First-principles data

Calculations on CaLaAuSn (F-43m) with DFT (r2SCAN) yield a solar absorptance at zero transmittance of 43 %, a visible light transmittance of a 10 nm film of 22 % and an average imaginary part of the interband relative permittivity (800–2500 nm) of 40.
Calculations on AcPdSb (P6_3/mmc) with r²SCAN+rVV10 yield a solar absorptance at zero transmittance of 54 %, a visible light transmittance of a 10 nm film of 30 %, a spectral width of the hyperbolic regime of 0.00 eV and an average imaginary part of the interband relative permittivity (800–2500 nm) of 6.7.
Calculations on Ac2Mg6Si3 (P-62m) with DFT (r2SCAN) yield a solar absorptance at zero transmittance of 44 %, a visible light transmittance of a 10 nm film of 14 %, a spectral width of the hyperbolic regime of 0.00 eV and an average imaginary part of the interband relative permittivity (800–2500 nm) of 21.
With r²SCAN+rVV10, we obtain for PaHIBr (R3m) a solar absorptance at zero transmittance of 76 %, a visible light transmittance of a 10 nm film of 91 %, a spectral width of the hyperbolic regime of 0.16 eV and an average imaginary part of the interband relative permittivity (800–2500 nm) of 8.2.
With r²SCAN+rVV10, we obtain for Ba3Ca2Bi4 (C2/m) a solar absorptance at zero transmittance of 65 %, a visible light transmittance of a 10 nm film of 31 %, a spectral width of the hyperbolic regime of 0.07 eV and an average imaginary part of the interband relative permittivity (800–2500 nm) of 2.0.
Calculations on NbP2 (C2/m) with DFT (r2SCAN) yield a solar absorptance at zero transmittance of 53 %, a visible light transmittance of a 10 nm film of 22 %, a spectral width of the hyperbolic regime of 0.00 eV and an average imaginary part of the interband relative permittivity (800–2500 nm) of 14.
With DFT (r2SCAN), we obtain for AgTeF6 (P-31c) a solar absorptance at zero transmittance of 77 %, a visible light transmittance of a 10 nm film of 93 %, a spectral width of the hyperbolic regime of 0.09 eV and an average imaginary part of the interband relative permittivity (800–2500 nm) of 0.89.
With DFT (r2SCAN), we obtain for AgCuSe4 (P2/c) a solar absorptance at zero transmittance of 57 %, a visible light transmittance of a 10 nm film of 39 %, a spectral width of the hyperbolic regime of 0.00 eV and an average imaginary part of the interband relative permittivity (800–2500 nm) of 22.
Calculations on CuIn3As2Se2 (P-4m2) with r²SCAN+rVV10 yield a solar absorptance at zero transmittance of 68 %, a visible light transmittance of a 10 nm film of 49 %, a spectral width of the hyperbolic regime of 0.00 eV and an average imaginary part of the interband relative permittivity (800–2500 nm) of 3.5.
Calculations on CaEu2Cu2O6 (C2/c) with r²SCAN+U yield a solar absorptance at zero transmittance of 85 %, a visible light transmittance of a 10 nm film of 90 %, a spectral width of the hyperbolic regime of 0.00 eV and an average imaginary part of the interband relative permittivity (800–2500 nm) of 3.9.
With DFT (r2SCAN), we obtain for Mg4Pt7Si6 (Im-3m) a solar absorptance at zero transmittance of 48 %, a visible light transmittance of a 10 nm film of 18 % and an average imaginary part of the interband relative permittivity (800–2500 nm) of 15.
With r²SCAN+rVV10, we obtain for PaHCl2 (P6_3/mmc) a solar absorptance at zero transmittance of 75 %, a visible light transmittance of a 10 nm film of 93 %, a spectral width of the hyperbolic regime of 0.07 eV and an average imaginary part of the interband relative permittivity (800–2500 nm) of 9.7.